neutral Mn atom interacting with a neutral Tl atom in vacuum, zero of energy at infinitely separated atoms, lowest electronic state obtained by scalar-relativistic LDA (remark: not checked against measurements) -> interaction energy (0.3 Å apart) 11083.4 eV, interaction energy (0.35 Å apart) 7327.5 eV, interaction energy (0.4 Å apart) 4986.9 eV, interaction energy (0.45 Å apart) 3516.7 eV, interaction energy (0.5 Å apart) 2548.2 eV, interaction energy (0.6 Å apart) 1382.5 eV
H-covered Si0.75Ge0.25(001) 2×1 surface, epitaxially strained by −1.0% to match Si, reaction H(g) + H* → H2(g) (abstraction by a radical) at a surface Si atom, in-plane supercell area 2.36 nm² by r2SCAN+rVV10 (remark: one random arrangement of the alloy) -> zero-point correction to the reaction energy (from the separated reactants to the separated products) 0.06 eV